First-principles data

Task: estimate the DFT-HSE06 result for a Ti-on-Hf substitution (TiHf) in baddeleyite-type hafnia (charge -1, spin 1/2, about C1 symmetry, nucleus: Hf with 7 O at 2.04 to 2.29 Å, 3.22 Å from the atom with the most spin).
Answer: net spin within the atom's Voronoi cell 0.000 electrons

Task: estimate the r2SCAN on HSE06 geometries result for a N–Sb defect pair ($\mathrm{N_{i}}$–$\mathrm{Sb_{Si}}$) in diamond cubic silicon (charge +1, spin 1/2, about Cs symmetry, nucleus: Si with 1 N at 1.77 Å and 3 Si at 2.33 to 2.44 Å, 3.04 Å from the atom with the most spin) (remark: sensitive to the k-mesh).
Answer: net spin within the atom's Voronoi cell 0.018 electrons

Q: What does DFT-HSE06 give for a vacancy–P defect pair (VN–PSi) in β-silicon nitride (charge -1, spin 1/2, on the N site with 3 Si at a mean 1.74 Å, about C1 symmetry, nucleus: Si with 4 N at 1.73 to 1.74 Å, 5.03 Å from the atom with the most spin) (remark: this charge is never the stable one)?
A: The net spin within the atom's Voronoi cell is 0.014 electrons, the l = 0 projected spin population in the atom's PAW sphere is 0.005 electrons, the N$_p$↑ − N$_p$↓ in the atom's PAW sphere is 0.006 electrons and the d-orbital spin population in the atom's PAW sphere is 0.001 electrons.

Task: estimate the DD-PBE0 on HSE06 geometries result for Ti on Si's site next to a vacancy of C in 4H-SiC in P63mc (4H polytype, charge +1, spin 1/2, on the hexagonal site of C and the quasi-cubic site of Si, about Cs symmetry, nucleus: Si with 4 C at 1.88 to 1.93 Å, 4.79 Å from the atom with the most spin).
Answer: net spin within the atom's Voronoi cell 0.018 electrons

Q: What does PBEsol on HSE06 geometries give for a H–P defect pair ($\mathrm{H_{i}}$–$\mathrm{P_{Si}}$) in zinc-blende Si$_{0.5}$Ge$_{0.5}$ (an ordered alloy, charge +1, spin 1/2, about C3v symmetry, nucleus: Si with 4 Ge at 2.38 to 2.40 Å, 6.57 Å from the atom with the most spin, mean of 3 alike) (remark: this charge is never the stable one)?
A: The net spin within the atom's Voronoi cell is 0.009 electrons.

Q: What does DD-PBE0 on HSE06 geometries give for a Ge-on-N substitution (GeN) in wurtzite aluminum nitride (charge +1, spin 1, about Cs symmetry, nucleus: Al with 3 N at 1.86 to 1.88 Å and 1 Ge at 2.28 Å, 2.28 Å from the atom with the most spin)?
A: The net spin within the atom's Voronoi cell is 0.055 electrons.

Task: estimate the PBEsol on HSE06 geometries result for N on O's site next to N on O's site in alpha-quartz SiO2 in P3221 (charge +1, spin 1/2, about C1 symmetry, nucleus: Si with 3 O at 1.59 to 1.62 Å and 1 N at 1.87 Å, 1.87 Å from the atom with the most spin).
Answer: net spin within the atom's Voronoi cell 0.010 electrons

Q: What does r2SCAN on HSE06 geometries give for a Zn-on-Ga antisite (ZnGa) in IGZO in P2/m (Ga and Zn ordered in rows, charge +1, spin 1, about Cs symmetry, nucleus: O with 2 Ga at 1.91 to 2.15 Å and 2 Zn at 1.97 to 2.01 Å, 2.61 Å from the atom with the most spin, mean of 2 alike) (remark: a mean over unlike nuclei or directions)?
A: The net spin within the atom's Voronoi cell is 0.053 electrons.

Q: What does DFT-HSE06 give for a Fe-on-Si substitution (FeSi) in sinoite (disilicon dinitride oxide) (charge 0, spin 2, about C1 symmetry, nucleus: Si with 1 O at 1.62 Å and 3 N at 1.70 to 1.73 Å, 3.11 Å from the atom with the most spin)?
A: The net spin within the atom's Voronoi cell is 0.017 electrons, the l = 0 projected spin population in the atom's PAW sphere is 0.002 electrons, the N$_p$↑ − N$_p$↓ in the atom's PAW sphere is 0.005 electrons and the d-orbital spin population in the atom's PAW sphere is 0.006 electrons.